crystal & system & method & remark & result \\
\hline
SiH₃CH₂CHCH₂* dissociation to CH₂CHCH₂* and SiH₃* on the mixed Ni/Si termination of NiSi(010) (b < a < c setting) & - & rev-vdW-DF2 & not checked against measurements; a pose with a barely broken bond is lower & reaction energy relative to isolated adsorbed species, without coadsorbate interactions 0.35 eV \\
surface decomposition of CH₃I* to CH₃* + I* on the Al termination of Ni₂Al₃(101̄1) & - & optB88-vdW//rev-vdW-DF2 & the same calculation in rev-vdW-DF2 missed its lab check & forward activation barrier from the adsorbed reactant 0.30 eV; E_TS relative to the gas-phase reactant -0.41 eV \\
cleavage of Al(CH₃)ClI* into Al(CH₃)Cl* and I* on Al/Cu-terminated η2-CuAl(001) (setting with b shortest and a longest) & - & r2SCAN+rVV10//rev-vdW-DF2 & this method puts whole depositions too far uphill & reaction energy relative to isolated adsorbed species, without coadsorbate interactions 0.23 eV \\
hexafluoroacetylacetone (enol) adsorbed on Ge(100)-(2×1), with one OH and one H on each dimer, and every OH on the same side of the row & coverage 0.78 per nm², reacted: C5H3O3F6 (with OH from the surface, on Ge) & HSE06-D3//r2SCAN+rVV10 & not checked against measurements; other products may be lower & E_ads for reactive adsorption from the gas phase (negative if exothermic) -0.91 eV \\